{"formula": "otherwise H-covered Si(001)-2×1", "case": "reaction SiH2CH3* + H* → SiH2* + CH4(g) (elimination from an adsorbed fragment; the group's CH3 leaves with the other site's H) at neighbouring atoms of two dimers in one row (Si-SiH2CH3 and Si-H), 2.36 nm² cell", "xc": "transition-state theory on ωB97M-V//r2SCAN+rVV10", "remark": "not checked against measurements", "log₁₀ of the first-order rate constant for barrier crossing at 400 °C, in s⁻¹": -10.1, "log₁₀ of the first-order rate constant for barrier crossing at 600 °C, in s⁻¹": -4.9, "log₁₀ of the first-order rate constant for barrier crossing at 800 °C, in s⁻¹": -1.6, "log₁₀ of the first-order rate constant for barrier crossing at 1000 °C, in s⁻¹": 0.7}
{"formula": "monoclinic GaInO4Zn", "sg": "P2/m", "case": "complex of H at an interstitial site and the O self-interstitial, cations ordered, energetically most favourable configuration at each charge", "xc": "HSE06", "remark": "not checked against measurements", "minimum eigenvalue of the elastic dipole tensor P(q = -1), electron chemical potential at the VBM (positive for a defect that expands the host) [eV]": 10.0, "P2 (principal elastic dipole components ordered P1 ≤ P2 ≤ P3, positive = expansive), q = -1, EF = E_VBM [eV]": 17.6, "P1 in the -1 charge state for EF = Ev (elastic dipole principal values ordered P1 ≥ P2 ≥ P3, positive for dilatation of the crystal) [eV]": 20.1}
{"formula": "amorphous SiO2 of low density", "case": "one H2 molecule, at one cell's bottleneck, in a ring of 9 Si and 9 O atoms, centred 2.68 Å from the nearest atom of the undisturbed glass, closest contact H to O 2.52 Å", "xc": "r2SCAN+rVV10", "remark": "not checked against measurements; the glass is a bond-switching model; one of the path's saddles is unconfirmed, so the barrier may be too low", "percolation barrier for permeation through the glass, measured from the free gas [eV]": -0.02, "diffusion activation energy ED (maximum along the most favourable pathway through the glass, measured from the most stable site) [eV]": 0.10, "ΔE_ZPE for the barrier to permeation [eV]": 0.06}
{"formula": "gas-phase reaction SiH3(hmds) → SiH3 + hmds", "case": "hmds: bis(trimethylsilyl)amido", "xc": "CCSD(T)//PBE0-D3(BJ)", "remark": "not checked against measurements", "bond dissociation enthalpy at 298 K [kJ mol⁻¹]": 450.7}
{"formula": "Ge", "case": "substitutional vanadium dopant, defect conc. 1E20/cm3, q = -1, 2 unpaired e⁻, excl. free-carrier scattering", "xc": "HSE06 (partly with r2SCAN force constants) + T-matrix and Boltzmann transport", "remark": "the same calculation in r2SCAN missed its lab check on dopants that give free carriers; leaves out scattering by the defect's spin or reorientation; from a small supercell, whose images affect the defect strongly", "mean inverse phonon lifetime at 0.5 THz from defect-induced force-constant changes alone [ns⁻¹]": 0.077, "mean inverse phonon lifetime at 1 THz from defect-induced force-constant changes alone [ns⁻¹]": 1.5, "mean inverse phonon lifetime at 1.5 THz from defect-induced force-constant changes alone [ns⁻¹]": 14, "mean inverse phonon lifetime at 2 THz from defect-induced force-constant changes alone [ns⁻¹]": 130, "mean inverse phonon lifetime at 3 THz from defect-induced force-constant changes alone [ns⁻¹]": 62, "mean inverse phonon lifetime at 4 THz from defect-induced force-constant changes alone [ns⁻¹]": 14}
{"formula": "freestanding HfO2 thin film with (111) surfaces and 5 cation layers derived from the cubic P-43m structure", "case": "exchange of one O for 2 F on both faces, 2 per face per 44 Å² cell", "xc": "r2SCAN+rVV10", "remark": "not checked against measurements; the film left that phase as it relaxed, and what it became depends on the search", "excess stress per surface in the direction of the 7.16 Å cell edge (positive values tensile) [N/m]": -3.35, "half the slab's total excess 2D stress perpendicular to the 7.16 Å lattice vector (tensile positive) [N/m]": 3.80, "magnitude of the excess shear stress per face along the 7.16 Å cell edge [N/m]": 3.14}
{"formula": "cleavage of adsorbed SiH3OCH(CH2N(CH3)2)(CH3) into surface-bound 1-dimethylamino-2-propoxide and SiH3 on the silicon-terminated (111) face of NiSi2", "case": "dmap: 1-dimethylamino-2-propoxide", "xc": "r2SCAN+rVV10//rev-vdW-DF2", "remark": "the same calculation in rev-vdW-DF2 missed its lab check; it probably has a faster way to split", "Ea from the adsorbed reactant [eV]": 0.47, "saddle-point energy with respect to the gaseous reactant [eV]": -0.53}
{"formula": "clean NiAl(110) slab", "case": "Si atom (in Cl2HSi; bonded to H and 2 Cl, and to Ni of the surface) of reacted SiHCl3 (split into Cl2HSi (on Ni) and Cl (on Al and Ni)), adsorbate coverage of 1.08 per nm²", "xc": "RPBE ΔSCF on r2SCAN+rVV10 geometries", "remark": "not checked against measurements; other products may be lower", "vacuum-referenced Si 2p3/2 BE shift (WF of the adsorbate-free surface added) from Si coordinated to H and 3 Cl in SiHCl3 vapor [eV]": -3.74}
{"formula": "decomposition of adsorbed RuO(CH2CHCHCH2) to adsorbed RuO and adsorbed CH2CHCHCH2 on the Ru(10-11) surface", "xc": "rev-vdW-DF2", "remark": "this method puts whole depositions too far uphill", "surface reaction energy ΔE, each adsorbate in its own cell [eV]": -0.12}
{"formula": "the gas-phase reaction BiPh3 + H2O → BiPh2(OH) + C6H6", "xc": "transition-state theory on PBE0-D3(BJ)", "remark": "not checked against measurements; the barrier from the reactants' complex may be much higher", "base-10 logarithm of the per-molecule reaction rate in s⁻¹ at 200 °C and p(co-reactant) = 100 Pa": -11.8, "base-10 logarithm of the per-molecule reaction rate in s⁻¹ at 300 °C and p(co-reactant) = 100 Pa": -9.3, "base-10 logarithm of the per-molecule reaction rate in s⁻¹ at 400 °C and p(co-reactant) = 100 Pa": -7.5}
{"formula": "gaseous Hf(NEtMe)3", "case": "name: tris(ethylmethylamido)hafnium", "xc": "binary-encounter-Bethe (BEB) theory on Hartree-Fock orbitals with an ωB97M-V threshold", "remark": "not checked against measurements; Hartree-Fock's electronic state may differ from DFT's", "total electron-impact ionization cross section at 50 eV [Å²]": 33.7, "total electron-impact ionization cross section at 70 eV [Å²]": 35.7, "total electron-impact ionization cross section at 100 eV [Å²]": 34.7, "total electron-impact ionization cross section at 200 eV [Å²]": 27.5, "total electron-impact ionization cross section at 500 eV [Å²]": 16.1, "total electron-impact ionization cross section at 1000 eV [Å²]": 9.77}
{"formula": "theta-Al2O3", "case": "N-on-O substitution, charge 0, spin 1/2, on the O site with 3 Al at a mean 1.79 Å, about Cs symmetry, nucleus: O with 4 Al at 1.79 to 2.00 Å, 2.86 Å from the atom with the most spin, mean of 2 alike", "xc": "r2SCAN on HSE06 geometries", "remark": "in a test radical the isotropic part was over 25% off the all-electron value", "¹⁷O Fermi contact term [MHz]": -0.97, "oxygen-17 anisotropic hyperfine constant b, defined by A∥ = a + 2b [MHz]": -1.37}